Calculated properties

crystal & case & theory & remark & electron affinity [eV] \\
\hline
PbO & sheet, +1.5% biaxial strain in its plane & PBE0 & - & 1.4 \\
Mo$_3$SSe$_3$Te$_2$ & sheet & HSE06@PBE & doubtful & 3.4 \\
BiSb3Se6 & sheet & optB88-vdW & - & 5.2 \\
GaTe & sheet, +6% biaxial strain in its plane & r2SCAN & - & 4.5 \\